B2GP-PLYP-D3(BJ)//ωB97X-D3(BJ) gives the gas-phase dissociative ionization e⁻ + SnH2(NMe2)2 → SnH(NMe2)2⁺ + H + 2 e⁻ (remark: not checked against measurements) a thermochemical onset at 0 K of 9.10 eV.

r2SCAN-D4//ωB97X-D3(BJ) predicts that the gas-phase dissociative electron attachment e⁻ + ZrMe3 → ZrMe2 + CH3⁻ (remark: not checked against measurements; a ground state's spin is unsure) has a thermochemical onset at 0 K of 3.11 eV.

PBE0-D3(BJ)//ωB97X-D3(BJ) predicts that the gas-phase dissociative electron attachment e⁻ + SeH(NMe2) → Se(NMe2) + H⁻ (remark: not checked against measurements) has a thermochemical onset at 0 K of 2.02 eV.

PBE0-D3(BJ)//ωB97X-D3(BJ) predicts that the gas-phase DEA pathway of MoBr(CO) with MoBr⁻ as the ionic fragment and CO as the neutral fragment (remark: not checked against measurements) has a thermochemical onset at 0 K of 0.28 eV.

PBE0-D3(BJ)//ωB97X-D3(BJ) gives the gas-phase ion-pair formation e⁻ + InMe2(nPr) → InMe(nPr)⁺ + CH3⁻ + e⁻ (remark: not checked against measurements) a thermochemical onset at 0 K of 8.30 eV.

ωB97M-V//ωB97X-D3(BJ) predicts that the gas-phase DEA pathway from GeCl2(NH3) to Cl plus a GeCl(NH3)⁻ ion consisting of weakly bound subunits (remark: not checked against measurements) has a thermochemical onset at 0 K of 3.45 eV.

PBE0-D3(BJ)//ωB97X-D3(BJ) gives the gas-phase dissociative ionization e⁻ + SiF4(NHMe2) → SiF3(NHMe2) + F⁺ + 2 e⁻ (remark: not checked against measurements) a thermochemical onset at 0 K of 23.96 eV.

r2SCAN-D4//ωB97X-D3(BJ) predicts that gas-phase I⁺ formation via e⁻ + AlI → Al + I⁺ + 2e⁻ (remark: not checked against measurements) has a thermochemical onset at 0 K of 14.04 eV.

PBE0-D3(BJ)//ωB97X-D3(BJ) predicts that the gas-phase dissociative ionization e⁻ + GaMe2(NHtBu) → GaMe2 + NHtBu⁺ (rearranged) + 2 e⁻ (remark: not checked against measurements) has a thermochemical onset at 0 K of 8.49 eV.

CCSD(T)//ωB97X-D3(BJ) predicts that the gas-phase dissociative ionization e⁻ + RhH2Cl → RhH2 + Cl⁺ + 2 e⁻ (remark: not checked against measurements; a species has a lower, rearranged form) has a thermochemical onset at 0 K of 16.05 eV.

r2SCAN-D4//ωB97X-D3(BJ) gives the gas-phase ion-pair formation e⁻ + Mo(CO)5(CNMe) → Mo(CO)4(CNMe)⁻ + CO⁺ + e⁻ (CNMe: methyl isocyanide) (remark: not checked against measurements) a thermochemical onset at 0 K of 13.90 eV.

B2GP-PLYP-D3(BJ)//ωB97X-D3(BJ) gives the gas-phase ion-pair formation e⁻ + RhMeF2 → RhF2⁻ + CH3⁺ + e⁻ (remark: not checked against measurements) a thermochemical onset at 0 K of 8.94 eV.

ωB97M-V//ωB97X-D3(BJ) gives the gas-phase dissociative electron attachment e⁻ + In(allyl)Me2 → In(allyl)Me⁻ + CH3 (remark: not checked against measurements; a structure keeps a stray imaginary mode) a thermochemical onset at 0 K of 1.09 eV.

PBE0-D3(BJ)//ωB97X-D3(BJ) gives the gas-phase dissociative ionization e⁻ + Ge(CH2tBu)Cl3 → GeCl3 + CH2tBu⁺ (rearranged) + 2 e⁻ (remark: not checked against measurements) a thermochemical onset at 0 K of 9.58 eV.

B2GP-PLYP-D3(BJ)//ωB97X-D3(BJ) gives the gas-phase ion-pair formation e⁻ + SiH3(OSiMe3) → SiH2(OSiMe3)⁺ + H⁻ + e⁻ (remark: not checked against measurements) a thermochemical onset at 0 K of 9.95 eV.

B2GP-PLYP-D3(BJ)//ωB97X-D3(BJ) predicts that the reaction IrO2Cl2(g) + e⁻ → IrOCl2⁻(g) + O(g) (remark: not checked against measurements; spin-contaminated) has a thermochemical onset at 0 K of 0.36 eV.

B2GP-PLYP-D3(BJ)//ωB97X-D3(BJ) predicts that the gas-phase ion-pair formation e⁻ + MoO2(OEt) → MoO2⁻ + OEt⁺ (rearranged) + e⁻ (remark: not checked against measurements) has a thermochemical onset at 0 K of 9.00 eV.

r2SCAN-D4//ωB97X-D3(BJ) gives electron-impact ion-pair formation from gas-phase IrF2 giving IrF⁺ and F⁻ (remark: not checked against measurements) a thermochemical onset at 0 K of 10.98 eV.

r2SCAN-D4//ωB97X-D3(BJ) gives the gas-phase dissociative electron attachment e⁻ + WO2(OEt)2 → WO2(OEt)⁻ + OEt (remark: not checked against measurements; a structure keeps a stray imaginary mode) a thermochemical onset at 0 K of 2.71 eV.

ωB97M-V//ωB97X-D3(BJ) predicts that the gas-phase dissociative ionization e⁻ + SiHMeCl → SiHCl + CH3⁺ + 2 e⁻ (remark: not checked against measurements) has a thermochemical onset at 0 K of 12.08 eV.

r2SCAN-D4//ωB97X-D3(BJ) gives the NH2⁺ + Ti + 2e⁻ fragmentation channel of gas-phase Ti(NH2) under electron ionization (remark: not checked against measurements; a ground state's spin is unsure) a thermochemical onset at 0 K of 15.08 eV.

r2SCAN-D4//ωB97X-D3(BJ) gives the reaction SeO2Br(g) + e⁻ → SeO2(g) + Br⁻(g) (remark: not checked against measurements) a thermochemical onset at 0 K of -2.78 eV.

CCSD(T)//ωB97X-D3(BJ) gives the gas-phase dissociative electron attachment e⁻ + SiH3(dmae) → SiH3⁻ + dmae (dmae: 2-dimethylaminoethoxo) (remark: not checked against measurements) a thermochemical onset at 0 K of 3.42 eV.

CCSD(T)//ωB97X-D3(BJ) predicts that electron-impact ion-pair formation from gas-phase HfCl3 giving HfCl2⁺ and Cl⁻ (remark: not checked against measurements) has a thermochemical onset at 0 K of 9.19 eV.

ωB97M-V//ωB97X-D3(BJ) predicts that the reaction AsHF(g) + e⁻ → AsF⁻(g) + H(g) (remark: not checked against measurements) has a thermochemical onset at 0 K of 1.76 eV.

B2GP-PLYP-D3(BJ)//ωB97X-D3(BJ) predicts that the reaction HfH2F2(g) + e⁻ → HfH2F(g) + F⁻(g) (remark: not checked against measurements; a structure keeps a stray imaginary mode) has a thermochemical onset at 0 K of 3.90 eV.

ωB97M-V//ωB97X-D3(BJ) gives the gas-phase dissociative ionization e⁻ + SnCl3(NHtBu) → SnCl3⁺ + NHtBu + 2 e⁻ (remark: not checked against measurements) a thermochemical onset at 0 K of 11.56 eV.

CCSD(T)//ωB97X-D3(BJ) gives the gas-phase dissociative ionization e⁻ + VO(NH2)3 → V(NH2)3 + O⁺ + 2 e⁻ (remark: not checked against measurements; some of this molecule's thresholds have a large triples correction) a thermochemical onset at 0 K of 20.23 eV.

r2SCAN-D4//ωB97X-D3(BJ) predicts that the gas-phase ion-pair formation e⁻ + SeMe(iPr) → SeMe⁻ + iPr⁺ + e⁻ (remark: not checked against measurements) has a thermochemical onset at 0 K of 8.05 eV.

CCSD(T)//ωB97X-D3(BJ) predicts that gas-phase O⁺ formation via e⁻ + HfO → Hf + O⁺ + 2e⁻ (remark: not checked against measurements; includes a large, rough spin-orbit shift; an atom's spin-orbit lowering may be too small) has a thermochemical onset at 0 K of 21.94 eV.

r2SCAN-D4//ωB97X-D3(BJ) gives the gas-phase dissociative ionization e⁻ + Te(OMe)2 → Te(OMe)⁺ + OCH3 + 2 e⁻ (remark: not checked against measurements) a thermochemical onset at 0 K of 10.41 eV.

PBE0-D3(BJ)//ωB97X-D3(BJ) predicts that the gas-phase ion-pair formation e⁻ + dmp → (CH3)2NCH2CH2⁺ (rearranged) + CH2⁻ + e⁻ (parent molecule: 3-dimethylaminopropyl radical) (remark: not checked against measurements) has a thermochemical onset at 0 K of 8.34 eV.